1. 4H-silicon carbide, (Mg(Si) + Be(Si)) complex, 4H polytype, charge -1, spin 1/2, on the hexagonal site of Si and the hexagonal site of Si, about C1 symmetry, nucleus: Be with 3 C at 1.78 to 1.82 Å, part of the defect, 3.61 Å from the atom with the most spin: HSE06 (remark: may be spin-contaminated) smallest-magnitude principal ⁹Be hyperfine value -0.88 MHz, middle in absolute value of the three ⁹Be principal hyperfine couplings 1.13 MHz, ⁹Be hyperfine eigenvalue with the largest magnitude -2.07 MHz